{"formula": "Tl3Fr2I5", "sg": "C2/m", "case": "V_Tl[0] center (5-fold site), periodic cell with 30 atoms", "xc": "DFT (r2SCAN)", "average outward displacement of the defect's nearest neighbors [Å]": 0.083, "largest host-atom relaxation distance [Å]": 0.277}
{"formula": "Ni5TiAs", "sg": "P4/mmm", "case": "As_Ni[0] center (10-fold site), periodic cell with 28 atoms", "xc": "DFT (r2SCAN)", "average outward displacement of the defect's nearest neighbors [Å]": 0.047, "largest host-atom relaxation distance [Å]": 0.159}
{"formula": "ordered RbMg0.5Zn0.5F3", "sg": "P4/mmm", "case": "V_Rb[0] center, periodic cell with 30 atoms", "xc": "DFT (r2SCAN)", "average outward displacement of the defect's nearest neighbors [Å]": 0.045, "largest host-atom relaxation distance [Å]": 0.067}
{"formula": "FeGdSi", "sg": "P4/nmm", "case": "V_Si[0] center, periodic cell with 24 atoms", "xc": "DFT-PBEsol", "remark": "doubtful", "average outward displacement of the defect's nearest neighbors [Å]": -0.182, "largest host-atom relaxation distance [Å]": 0.188}
{"formula": "Sn2GeSi9", "sg": "P1", "case": "neutral Sn vacancy (next to 4 Si), 24-atom cell", "xc": "DFT (r2SCAN)", "average outward displacement of the defect's nearest neighbors [Å]": -0.191, "largest host-atom relaxation distance [Å]": 0.302}
{"formula": "ordered GaAs0.25Sb0.75", "sg": "P-4m2", "case": "V_As[0] center, periodic cell with 32 atoms", "xc": "DFT (r2SCAN)", "average outward displacement of the defect's nearest neighbors [Å]": -0.341, "largest host-atom relaxation distance [Å]": 0.551}
{"formula": "CoCuAs", "sg": "P4/nmm", "case": "V_As[0] center, periodic cell with 24 atoms", "xc": "DFT-PBEsol", "average outward displacement of the defect's nearest neighbors [Å]": -0.286, "largest host-atom relaxation distance [Å]": 0.714}
{"formula": "Al3B2As5", "sg": "R3m", "case": "V_B[0] center (site 2 of 2), periodic cell with 70 atoms", "xc": "DFT (r2SCAN)", "remark": "doubtful: the cells may differ in a second way, such as a distortion that only some of them made, so their differences needn't come from the stated change", "average outward displacement of the defect's nearest neighbors [Å]": -0.159, "largest host-atom relaxation distance [Å]": 1.363}
{"formula": "MoW2TaGe8", "sg": "Pm", "case": "V_Ge[0] center (site 2 of 8), periodic cell with 24 atoms", "xc": "DFT-PBEsol", "average outward displacement of the defect's nearest neighbors [Å]": -0.050, "largest host-atom relaxation distance [Å]": 0.260}
{"formula": "ordered ZnS0.625Se0.125Te0.25", "sg": "P3m1", "case": "S_Te[0] center (site 1 of 2), periodic cell with 64 atoms", "xc": "hybrid DFT (HSE06)", "average outward displacement of the defect's nearest neighbors [Å]": -0.207, "largest host-atom relaxation distance [Å]": 0.234}
{"formula": "CuAg5Au6", "sg": "Immm", "case": "V_Au[0] center (next to 6 Ag, 4 Au and 2 Cu), periodic cell with 36 atoms", "xc": "DFT (r2SCAN)", "average outward displacement of the defect's nearest neighbors [Å]": -0.049, "largest host-atom relaxation distance [Å]": 0.226}
{"formula": "PtHf10Sb5", "sg": "C2", "case": "Sb_Hf[0] center (15-fold site), periodic cell with 32 atoms", "xc": "DFT (r2SCAN)", "average outward displacement of the defect's nearest neighbors [Å]": 0.036, "largest host-atom relaxation distance [Å]": 0.289}
{"formula": "SnCuAg2Te4", "sg": "I-42m", "case": "Sn_Cu[0] center, periodic cell with 32 atoms", "xc": "DFT (r2SCAN)", "average outward displacement of the defect's nearest neighbors [Å]": 0.253, "largest host-atom relaxation distance [Å]": 0.253}
{"formula": "Ga6PAs5", "sg": "R3", "case": "P_Ga[0] center (site 1 of 4), periodic cell with 24 atoms", "xc": "DFT (r2SCAN)", "average outward displacement of the defect's nearest neighbors [Å]": 0.062, "largest host-atom relaxation distance [Å]": 0.080}
{"formula": "Rh2CrSe4", "sg": "P-1", "case": "V_Se[0] center (4-fold site), periodic cell with 28 atoms", "xc": "DFT (r2SCAN)", "average outward displacement of the defect's nearest neighbors [Å]": -0.011, "largest host-atom relaxation distance [Å]": 0.121}
{"formula": "Hf2CN", "sg": "R3m", "case": "V_Hf[0] center (next to 3 C and 1 N), periodic cell with 28 atoms", "xc": "DFT (r2SCAN)", "average outward displacement of the defect's nearest neighbors [Å]": 0.242, "largest host-atom relaxation distance [Å]": 0.299}